With DFT (r2SCAN), we obtain for PdRuMoO6 in P-1, triclinic a mean atomic volume of 11.8 Å³/atom.
Calculations on Al2HfSe5 in Cmcm, orthorhombic with r2SCAN+rVV10 yield a ρ of 4.75 g cm⁻³, a decomposition energy (negative if stable) of 44 meV atom⁻¹ and a cohesive energy of 4.62 eV atom⁻¹.